aqueous cleavage of the Si-N bond of Si(OH)2-NH in the ring Si(OH)2NH(SiH2NH)3 (a cluster model of silicon nitride) by HF with H3O⁺, 3 extra explicit H2O, [preassociated etchant] = 1 M, associative mechanism by LC-ωPBE-D3(BJ)/SMD//B3LYP-D4 (remark: this method missed its lab check; the change with temperature is unreliable; ωB97M-V's Si-N barriers are far below those from measured etch rates) => log10 of the Eyring rate per bond in s⁻¹ (80 °C, 1 mol/L of preassociated etchant) 7.0